Computed values

orthorhombic LiRh3 in Imm2, (001) top surface, current in that plane and perpendicular to [100], single crystal with fully diffuse surfaces / r2SCAN + a Boltzmann size-effect model (remark: not checked against measurements; its bulk resistivity comes from a calculation that missed its lab check) / resistivity of a 5 nm wide square wire at 295 K 34.7 uOhm cm / resistivity of a 10 nm wide square wire at 295 K 26.8 uOhm cm / resistivity of a 20 nm wide square wire at 295 K 22.6 uOhm cm
hexagonal TiRuP in P-62m, (10-10) top surface, current in that plane and perpendicular to [0001], single crystal with fully diffuse surfaces / RPBE + a Boltzmann size-effect model (remark: not checked against measurements; its bulk resistivity comes from a calculation that missed its lab check; the phonons aren't converged; the lattice has imaginary phonons at 295 K in one or more functionals; the mean free path is too short for Boltzmann transport to be reliable) / resistivity of a 5 nm wide square wire at 295 K 863 uOhm cm / resistivity of a 10 nm wide square wire at 295 K 831 uOhm cm / resistivity of a 20 nm wide square wire at 295 K 815 uOhm cm
orthorhombic Pd2In in Pnma, (100) top surface, current in that plane and perpendicular to [010], single crystal with fully diffuse surfaces / r2SCAN + a Boltzmann size-effect model (remark: not checked against measurements; its bulk resistivity comes from a calculation that missed its lab check) / resistivity of a 5 nm wide square wire at 295 K 19.7 uOhm cm / resistivity of a 10 nm wide square wire at 295 K 13.5 uOhm cm / resistivity of a 20 nm wide square wire at 295 K 10.3 uOhm cm